DFT results

cubic ordered Mg0.75Hg0.25Te [#215], phosphorus replacing tellurium (P_Te)
functional: r2SCAN+rVV10, against HSE06's band edges
donor transition level below the conduction band minimum: 1.63 eV
acceptor ionization energy ΔE_A from the valence band edge: 0.45 eV
energy separation between the deepest defect level and the nearest band edge: 0.45 eV
defect luminescence band maximum: 1.20 eV
classical carrier capture barrier ΔE_b: 1.10 eV

orthorhombic ZnMg2O3 [#36], interstitial hydrogen atom (H_i)
functional: r2SCAN, against HSE06's band edges
donor transition level below the conduction band minimum: 0.38 eV
acceptor ionization energy ΔE_A from the valence band edge: 3.92 eV
energy separation between the deepest defect level and the nearest band edge: 0.38 eV
formation energy of H_i⁺ at the VBM relative to H2 gas: -1.49 eV

CuZn2GaTe4 [I-42m], Cr on Ga's site
functional: r2SCAN, against HSE06's band edges
donor transition level below the conduction band minimum: 1.44 eV
acceptor ionization energy ΔE_A from the valence band edge: 0.80 eV
energy separation between the deepest defect level and the nearest band edge: 0.80 eV

ferroelectric orthorhombic ZrO2, titanium replacing zirconium (Ti_Zr)
functional: r2SCAN, against HSE06's band edges
donor transition level below the conduction band minimum: 4.61 eV
acceptor ionization energy ΔE_A from the valence band edge: 4.01 eV
energy separation between the deepest defect level and the nearest band edge: 1.48 eV